Simulation summary

rhombohedral BInP2 (R3m), neutral B vacancy, supercell of 28 atoms by r2SCAN (remark: doubtful: the average over energy may be far from the value at the Fermi level itself, and can even change the other way) => electronic density of states near the Fermi level (within about 0.4 eV) 0.113 states/eV per atom